First-principles data

amorphous Al$_2$O$_3$ surface with an OH density of 7.2 nm⁻², reaction InMe3 → InMe2* + Me* (InMe3 = trimethylindium), 1.11 nm² supercell; r2SCAN+rVV10 (remark: one patch of a glass that a learned potential made; the slab has a lower form); q$_B$(reacting Al, TS) from Bader charge analysis: 2.60 e; q$_B$(reacting O, TS) from Bader charge analysis: -1.72 e; q$_B$(reacting In, TS) from Bader charge analysis: 1.36 e; q$_B$(reacting C, TS) from Bader charge analysis: -0.48 e
pristine AlN(10$\bar{1}$0), etch step Br2(g) → Br (on 1 Al and 1 N) + Br (on 1 Al) (Br2 breaking its Br-Br bond), 0.93 nm² surface cell; r2SCAN+rVV10 (remark: charges from the smooth valence density); Bader charge Q$_B$ (reacting Al, TS): 2.38 e; Bader charge Q$_B$ (reacting N, TS): -1.94 e
bare Mo(110), reaction AlEt3 → AlEt2* + Et* (AlEt3 = triethylaluminium) at a full inhibitor layer of (dimethylamino)trimethylsilane (bound by SiMe3(NMe2) → SiC5H14N* + ½ H2; 2.0 per nm²), less one molecule per cell,, 1.54 nm² cell; r2SCAN+rVV10; q$_B$(reacting Al, TS) from Bader charge analysis: 1.89 e; q$_B$(reacting C, TS) from Bader charge analysis: -0.37 e
amorphous SiO2 with 4.1 OH per nm², reaction O-H* + AlMe2(OiPr) → O-AlMe(OiPr)* + CH4 (AlMe2(OiPr) = isopropoxodimethylaluminium) at a full inhibitor layer of bis(dimethylamino)dimethylsilane (bound by SiMe2(NMe2)2 + H* → SiC4H12N* + C2H7N; 2.1 per nm²), less one molecule per cell,, 1.45 nm² cell; r2SCAN+rVV10 (remark: one patch of a glass that a learned potential made; the reference layer relaxed to a lower form; the slab has a lower form); q$_B$(reacting Al, TS) from Bader charge analysis: 2.49 e; q$_B$(reacting C, TS) from Bader charge analysis: -0.79 e
α-AlF$_3$(11$\bar{2}$0) surface, ligand transfer F* + Si(CH3)4 → CH3* + SiF(CH3)3, which hands CH3 to a top Al atom (originally bonded to 5 F), 1.39 nm² surface cell; r2SCAN+rVV10; Bader charge of the reacting Al atom in the activated complex: 2.62 e; Bader charge of the reacting F atom in the activated complex: -0.90 e; Bader charge of the reacting Si atom in the activated complex: 2.87 e; Bader charge of the reacting C atom in the activated complex: -0.78 e
β-Si$_3$N$_4$(0001), surface coverage 6.0 NH$_2$ nm⁻² and 6.0 NH nm⁻², reaction N-AlMe2* + NH3 → N-AlMe(NH2)* + CH4 (co-reactant's ligand exchange; following N-H* + AlMe3 → N-AlMe2* + CH4; the grafted Al is bonded to one N and two NH2 of the surface), 1.50 nm² surface cell; r2SCAN+rVV10; net charge of the reacting Al atom from Bader analysis of the transition state: 2.45 e; net charge of the reacting C atom from Bader analysis of the transition state: -0.48 e; net charge of the reacting N atom from Bader analysis of the transition state: -1.33 e; net charge of the reacting H atom from Bader analysis of the transition state: 0.47 e
bare W(110), reaction AlCl3 → AlCl2* + Cl* at a full inhibitor layer of (dimethylamino)trimethylsilane (bound by SiMe3(NMe2) → SiC5H14N* + ½ H2; 2.0 per nm²), less one molecule per cell,, 1.48 nm² cell; r2SCAN+rVV10; q$_B$(reacting Al, TS) from Bader charge analysis: 1.76 e; q$_B$(reacting Cl, TS) from Bader charge analysis: -0.71 e